formula & space group & system & observed & functional & result \\
\hline
orthorhombic Bi$_7$NiZr$_3$ & No. 62 & - & - & r2SCAN & magnetization M 0.0 μB/atom \\
tetragonal AgBa$_2$O$_3$TeY & No. 129 & - & - & r2SCAN & V/N 22 Å³ per atom \\
Nd$_{3}$CuO (130) & Cmcm & - & - & RPBE & energy of hydrogen adsorption with the revised Perdew–Burke–Ernzerhof (RPBE) functional -0.87 eV; CO adsorption energy using the revised PBE functional of Hammer, Hansen and Nørskov -1.65 eV; RPBE adsorption energy of H relative to that of CO 0.78 eV \\
Lu6MgPt7 & R-3 & (21-30) surface & - & r2SCAN & work function φ 3.5 eV \\
orthorhombic CuSiTi & No. 62 & no spin & - & r2SCAN & formation energy from the elements -0.6 eV atom⁻¹ \\
cristobalite-type AsBO$_4$ & - & - & density = 3.64 g/cm³ (tetragonal, 298 K) & r2SCAN+rVV10 & density ρ 3.71 g/cm³; E$_{hull}$ (compound itself excluded from the hull) -52 meV per atom; cohesive energy E$_c$ 5.32 eV atom⁻¹ \\
orthorhombic Ac$_4$Be$_3$O$_9$ & No. 38 & - & - & r2SCAN & hole self-trapping energy 0.87 eV; energy of the self-trapped hole level above the valence band maximum 2.27 eV; depth of the small hole polaron state localised on oxygen 2.27 eV \\
triclinic BiO$_4$Sb & No. 2 & - & - & r2SCAN & formation energy from the elements -1.5 eV atom⁻¹ \\
rhombohedral MoO$_{15}$TaTcW$_2$ & No. 161 & - & - & r2SCAN & formation energy from the elements -2.1 eV atom⁻¹ \\
(1 1 0) tetragonal As$_4$Ga$_2$SiZn surface & No. 111 & - & - & r2SCAN+rVV10 & surface energy γ 0.9 J m-2 \\
Li2TlCa4InO8 & P2 & - & - & G0W0 from r2SCAN & theoretical G₀W₀ quasiparticle band gap 3.77 eV \\
tetragonal AlBeGaN$_4$Si & No. 82 & - & - & r2SCAN & bulk modulus B$_0$ 219 GPa \\
rhombohedral CsHf$_8$N$_{10}$ & No. 160 & - & - & r2SCAN+rVV10 & magnetization M 0.0 μB/atom \\
trigonal CdSe$_5$Sn$_4$ & No. 156 & - & - & r2SCAN+rVV10 & magnetization M 0.0 μB/atom \\
tetragonal AsLaO$_4$ & No. 141 & - & - & r2SCAN & theoretical band gap E$_g$ 4.9 eV \\
orthorhombic CuPS & No. 62 & - & - & HSE06 & theoretical band gap E$_g$ 0.5 eV \\